First-principles data

With r2SCAN+rVV10, we obtain for a free-standing (10-10) film of 6 cation layers cut from wurtzite (P63mc) GaN (2×1 cell, with 2 H2O taken up on each face per 33 Å² cell) (remark: not checked against measurements) a normalised mid-film polar displacement δ/δ_bulk along the bulk displacement direction of 100 %, an absolute in-plane polar displacement of the cations with respect to the anions at mid-film of 0.640 angstrom and an out-of-plane polar displacement of cations relative to anions at the film centre (magnitude) of 0.000 angstrom.

Calculations on the Ir self-interstitial in IrAl3 (space group P63/mmc) with DFT (r2SCAN) (remark: not checked against measurements; a lower path may exist; may depend on the cell's size; may not be converged with the cell's size; the crystal distorts easily, so it may depend on the cell) yield a migration volume in the basal plane of -4.4 Å3, a Vineyard attempt frequency in the basal plane of 200 THz and a magnitude of the imaginary frequency at the saddle point for basal-plane migration of 1.7 THz.

Calculations on slip by 1/6[11-2] on (111) in InP (space group F-43m) (in the glide set, with 2×10²⁰ free holes per cm³) with HSE06 on r2SCAN geometries (remark: not checked against measurements) yield a γ_us (normal relaxation only) of 1055 mJ/m² and a GSFE at full slip (normal relaxation only) of 16.4 mJ/m².

With r2SCAN+rVV10, we obtain for C2/m β-Ga2O3 as a free-standing (100) film of 6 cation layers (indexed on a 12.2 × 3.0 × 5.8 Å cell, 2×1 cell, bare) (remark: not checked against measurements) a ⟨d_M–O⟩ for surface μ_3-O of 1.95 angstrom and a mean Bader charge of 3-coordinate oxygen at the surface of -1.27 e.

Calculations on gaseous GeF2Cl (name: chlorodifluorogermyl radical) with PBE0-D3(BJ)//ωB97X-D3(BJ) (remark: not checked against measurements) yield an ionisation energy (vertical) of 10.71 eV, a first adiabatic ionization energy of 9.45 eV, an E(neutral) − E(anion) with both at the neutral equilibrium geometry of 2.85 eV, an EA (adiabatic) of 3.70 eV and a VDE of the anion of 4.34 eV.

Calculations on the Lu self-interstitial in LuAl3 (space group Pm-3m) (having pushed one Al off its site) with DFT (r2SCAN) (remark: another form may be the real one) yield a ΔV_rel, 216-site supercell of 41.0 Å3 and a shortest defect–Al distance of 2.94 angstrom.

Calculations on gaseous InMeF⁺ (singlet, cation of: fluoro(methyl)indium) with ωB97X-D3(BJ) yield a ZPVE of 1.044 eV, a lowest harmonic wavenumber ν̃_min of 131 cm^-1 and a maximum harmonic wavenumber ν̃_max of 3208 cm^-1.

Calculations on the reaction B-N + NH3 → B-NH2 + H-N of one molecule with one B-N bond in sp²-bonded amorphous BN (at one 1.48 Å bond picked for a low transition state, with the attacked B bonded to 3 N, and the leaving N to 3 B at angles of 102° and 143° to the bond, at the transition state) with r2SCAN+rVV10 (remark: the glass is a bond-switching model; the highest of 2 saddles) yield a Bader charge on B at the site of attack of 2.22 e, a QTAIM charge of the leaving N atom of -2.10 e, a net atomic charge of the molecule's N from Bader analysis of -1.48 e and a Bader effective charge of the H atom that undergoes transfer of 0.47 e.

Calculations on Sn on Si's site next to interstitial H in α-quartz SiO2 (space group P3221) (charge 0, spin 1/2, about C1 symmetry, nucleus: O with 1 Si at 1.60 Å and 1 Sn at 2.01 Å, 2.01 Å from the atom with the most spin) with hybrid DFT (HSE06) yield an isotropic ¹⁷O hyperfine constant A_iso of -74.4 MHz, an anisotropic ¹⁷O hyperfine coupling constant b (A∥ = a + 2b) of -22.5 MHz, an e²qQ/h for ¹⁷O of -4.27 MHz, a quadrupole asymmetry parameter of 0.89, a Voronoi atomic spin population ρ of 0.133 electrons and a site-projected net spin of s character (PAW sphere) of 0.009 electrons.

With optB88-vdW//rev-vdW-DF2, we obtain for Al(iPr-amd)(C2H5)2 adsorbed on Al-terminated θ-CuAl2(001) (iPr-amd: N,N'-diisopropylacetamidinate) (remark: the same calculation in rev-vdW-DF2 missed its lab check on binding energies) a Gibbs adsorption energy within the harmonic approximation at 200 °C and 10 Pa of 0.58 eV, a Gibbs adsorption energy within the harmonic approximation at 300 °C and 10 Pa of 0.95 eV and a Gibbs adsorption energy within the harmonic approximation at 400 °C and 10 Pa of 1.32 eV.

With optB86b-vdW on r2SCAN geometries, we obtain for Cu on W's site in W (space group Im-3m) (remark: not checked against measurements) a solution energy of Cu relative to bulk Cu of 1.40 eV.

With r2SCAN+rVV10, we obtain for polar orthorhombic (Pca21) HfO2 with Al on 6.25% of the cation sites and Ta on 6.25% of the cation sites (stress-free, one quasi-random Hf28Al2Ta2O64 cell, uniform polarization reversal with oxygen crossing the cation planes, through Pbcm) a volume per cation site at the transition state of 31.86 Å3 and a computed bandgap (at the transition state) of 4.18 eV.

With DFT (r2SCAN), we obtain for the bcc W(110) / 3 atomic planes of N-terminated rock-salt TiN(111) / fcc Cu(111) junction (listed from the bottom up, matched at 10:9:12 surface cells, strained by up to 2.2%, each crystal's close-packed rows turned from the last one's by 0° then 29°) (remark: this method missed its lab check; an idealized interface) a work of adhesion of the interface between the lower W and the TiN layer of 8.16 J/m2 and a work of adhesion per unit area of the upper Cu to the TiN of 1.87 J/m2.

With scalar-relativistic Hartree-Fock, we obtain for a free pair of neutral neon and technetium atoms (lowest electronic state found, relative to the separate atoms) (remark: not checked against measurements) a pair potential V(r) at r = 0.2 Å of 8136.5 eV, a pair potential V(r) at r = 0.25 Å of 5049.4 eV, a pair potential V(r) at r = 0.3 Å of 3287.6 eV, a pair potential V(r) at r = 0.35 Å of 2246.0 eV, a pair potential V(r) at r = 0.4 Å of 1601.1 eV and a pair potential V(r) at r = 0.45 Å of 1175.8 eV.

Calculations on the gas-phase protolysis MoO2Cl2 + HN(CH3)2 → MoO2(N(CH3)2)Cl + HCl with CCSD(T)//ωB97X-D3(BJ) (remark: the same calculation in ωB97M-V missed its lab check on activation energies; its basis overbinds saddles with such heavy atoms, so the barrier is probably too low) yield an activation enthalpy at 298 K relative to the separated reactants on the singlet surface of 34.9 kJ mol⁻¹.

Calculations on ScNiSn (space group P-62m) (r2SCAN structure) with r2SCAN + Boltzmann transport with a constant mean free path (remark: not checked against measurements) yield an orbital MR (B ⊥ I, Bλ = 100 T nm, three-axis average) of 1.5 %, an orbital MR (B ⊥ I, Bλ = 1000 T nm, three-axis average) of 53 %, an orbital LMR at B × MFP = 100 T nm (mean of three axes) of 0.64 % and an orbital LMR at B × MFP = 1000 T nm (mean of three axes) of 22 %.

With harmonic transition-state theory on optB88-vdW//rev-vdW-DF2, we obtain for the reaction Ni(CH3NC(CH3)NCH2)(Me-amd)* → Ni(Me-amd)* + CH3NC(CH3)NCH2* on Ni-terminated δ-Ni2Si(100) (axes b < a < c) (Me-amd: N,N'-dimethylacetamidinate) (remark: the same calculation in rev-vdW-DF2 missed its lab check on barriers) a 200 °C forward rate constant, log10(k/s⁻¹) of 10.5, a 300 °C forward rate constant, log10(k/s⁻¹) of 11.0, a 400 °C forward rate constant, log10(k/s⁻¹) of 11.4 and a log10 of the backward rate constant in site⁻¹ s⁻¹ at 300 °C and unit coverages of 8.6.

With PBEsol on HSE06 geometries, we obtain for N at the O position paired with N at the O position in sapphire (Al2O3) (charge +1, spin 1/2, about C1 symmetry, nucleus: Al with 4 O at 1.76 to 2.22 Å and 2 N at 1.86 to 2.05 Å, 2.05 Å from the atom with the most spin) (remark: the sign means little, as η is near 1) a ²⁷Al quadrupolar coupling constant of 8.11 MHz.

Calculations on the C54 TiSi2(001) / 7 atomic planes of Ta-terminated rock-salt TaN(111) / C54 TiSi2(001) junction (listed from the bottom up, matched at 3:7:3 surface cells, strained by up to 0.4%, each crystal's close-packed rows turned from the last one's by 18° then 18°, with a the shortest axis and c the longest) with DFT (r2SCAN) (remark: an idealized interface; a lower structure may exist) yield an out-of-plane separation Δz between the adjoining surfaces of TaN and the lower TiSi2 of 2.26 angstrom, a shortest Si-N distance across the bottom TaN/TiSi2 interface of 3.46 angstrom, a shortest Si-Ta distance across the bottom TaN/TiSi2 interface of 2.46 angstrom, a shortest Ti-N distance across the bottom TaN/TiSi2 interface of 3.72 angstrom and a shortest Ti-Ta distance across the bottom TaN/TiSi2 interface of 2.67 angstrom.

Calculations on gaseous SnMe3(tBu) (name: (tert-butyl)trimethyltin) with binary-encounter-Bethe (BEB) theory on Hartree-Fock orbitals with an ωB97M-V threshold (remark: not checked against measurements) yield a total electron-impact ionization cross section Q_ion(10 eV) of 0.314 Å², a total electron-impact ionization cross section Q_ion(12 eV) of 1.10 Å², a total electron-impact ionization cross section Q_ion(15 eV) of 2.96 Å², a total electron-impact ionization cross section Q_ion(20 eV) of 8.49 Å², a total electron-impact ionization cross section Q_ion(30 eV) of 16.3 Å² and a total electron-impact ionization cross section Q_ion(50 eV) of 22.5 Å².

With DD-RSH-CAM, we obtain for C at the Ti position in cubic perovskite TiSrO3 (remark: a further charge may be stable) a q_min (lowest stable charge state) of 0.00 e.

Calculations on an isolated pair of neutral B and Pt atoms (lowest electronic state found, relative to the separate atoms) with scalar-relativistic PBE0 (remark: not checked against measurements) yield a pair potential V(r) at r = 0.2 Å of 6189.8 eV, a pair potential V(r) at r = 0.25 Å of 3799.0 eV, a pair potential V(r) at r = 0.3 Å of 2491.9 eV, a pair potential V(r) at r = 0.35 Å of 1690.1 eV, a pair potential V(r) at r = 0.4 Å of 1175.1 eV and a pair potential V(r) at r = 0.45 Å of 838.5 eV.

Calculations on an oxygen divacancy in cubic Y2O3 (space group Ia-3) (charge +1, spin 1/2, about C2 symmetry, nucleus: Y with 5 O at 2.18 to 2.30 Å, 3.62 Å from the atom with the most spin, mean of 2 alike) with hybrid DFT (HSE06) (remark: hardly checked against measurements for such a metal; the orbital term is left out, and may be large; the isotropic part lacks core polarization) yield a ⁸⁹Y hyperfine A-tensor eigenvalue of smallest magnitude of -22.1 MHz, a ⁸⁹Y HFC principal value (middle in magnitude) of -22.6 MHz and a largest-magnitude principal value of the ⁸⁹Y hyperfine tensor of -36.1 MHz.

With scalar-relativistic LDA, we obtain for a free pair of neutral boron and zinc atoms (lowest electronic state found, head-on collision, by centre-of-mass energy) (remark: not checked against measurements) a closest-approach distance at 1 eV of 1.559 angstrom, a closest-approach distance at 3 eV of 1.423 angstrom, a closest-approach distance at 10 eV of 1.196 angstrom, a closest-approach distance at 30 eV of 0.952 angstrom, a closest-approach distance at 100 eV of 0.702 angstrom and a closest-approach distance at 300 eV of 0.515 angstrom.

With LAK on r2SCAN geometries, we obtain for an H atom (of a hydroxyl; nearest O at 0.967 and 2.45 Å; its O has In at 2.21 Å (which has 6 O), In at 2.28 Å (6 O)) at an O vacancy holding two H (charge +2; as one H on metal and a hydroxyl; the missing O was bonded to 2 In and 2 Zn; nearest metals In at 2.0 Å, Zn at 2.1 Å, In at 2.7 Å, Zn at 3.3 Å and Zn at 3.4 Å) in amorphous indium zinc oxide with an atomic In:Zn ratio of 2:1 (remark: such values missed their lab check, which had only other elements; a learned potential made the glass) a NQCC C_Q for ²H of 0.305 MHz and a η (EFG) of 0.01.

With DFT (PBEsol), we obtain for the Σ97 (978)[11-2] symmetric tilt grain boundary in bcc Ta (remark: not checked against measurements; may depend on the cell's size) a work of separation (W_sep) of 4.55 J/m2.

Calculations on a free pair of neutral aluminum and cadmium atoms (lowest electronic state found) with scalar-relativistic r2SCAN yield a highest occupied molecular orbital (HOMO) energy at r = 0.2 Å of -4.04 eV, a highest occupied molecular orbital (HOMO) energy at r = 0.25 Å of -4.89 eV, a highest occupied molecular orbital (HOMO) energy at r = 0.3 Å of -5.35 eV, a highest occupied molecular orbital (HOMO) energy at r = 0.35 Å of -7.12 eV, a highest occupied molecular orbital (HOMO) energy at r = 0.4 Å of -6.73 eV and a highest occupied molecular orbital (HOMO) energy at r = 0.45 Å of -6.71 eV.

Calculations on Ge on Si's site next to interstitial H in beta-Si3N4 (space group P63/m) (charge 0, spin 1/2, about Cs symmetry, nucleus: N with 3 Si at 1.75 to 1.77 Å, 2.47 Å from the atom with the most spin) with DD-PBE0 on HSE06 geometries (remark: this charge is never the stable one) yield an isotropic part of the nitrogen-14 hyperfine tensor of 7.97 MHz, a ¹⁴N anisotropic hyperfine constant b (A∥ = a + 2b) of 4.34 MHz, a C_Q(¹⁴N) of -1.68 MHz and a Voronoi atomic spin population ρ of 0.080 electrons.

With LAK on r2SCAN geometries, we obtain for an In atom (bonded to 5 O at 2.11 to 2.29 Å) in low-density a-InGaZnO4 model with ρ = 5.24 g·cm⁻³ (defect-free, quenched sample 1) (remark: such values missed their lab check, which had only other elements; a learned potential made the glass) a ¹¹⁵In nuclear quadrupole coupling constant (C_Q) of 353 MHz.

With ωB97X-D3(BJ), we obtain for gaseous SiHCl2 (name: dichlorosilyl radical) a Hirshfeld charge on Si of 0.28 e, a Hirshfeld charge on H of -0.05 e, a Hirshfeld net atomic charge on each chlorine of -0.11 e, a Hirshfeld spin population on the Si atom of 0.71, a Hirshfeld spin population on the H atom of 0.08 and an unpaired spin population on each chlorine from Hirshfeld analysis of 0.10.

With HSE06+rVV10 on r2SCAN+rVV10 geometries, we obtain for single Ru atom on freestanding 1H-MoS2 monolayer with one S vacancy in the top S layer (remark: not checked against measurements; assumes that the spin changes freely) a top-to-bottom penetration barrier (E_b) from the as-landed adsorbed state of 4.29 eV and an E_a for penetration of the sheet from below, from the landing site of 2.17 eV.

Calculations on the reaction Ru(dmbd)(CO)3 → Ru(dmbd)(CO)2* + CO* (Ru(dmbd)(CO)3 = tricarbonyl(2,3-dimethylbutadiene)ruthenium) at a full inhibitor layer of ethanol (bound by EtOH → C2H5O* + ½ H2; 6.7 per nm²), less one molecule per cell, on bare TiN(100) slab (1.78 nm² cell) with r2SCAN+rVV10 yield a q_B(reacting Ti, TS) from Bader charge analysis of 1.89 e, a q_B(reacting N, TS) from Bader charge analysis of -1.69 e, a q_B(reacting Ru, TS) from Bader charge analysis of 0.77 e and a q_B(reacting C, TS) from Bader charge analysis of 0.87 e.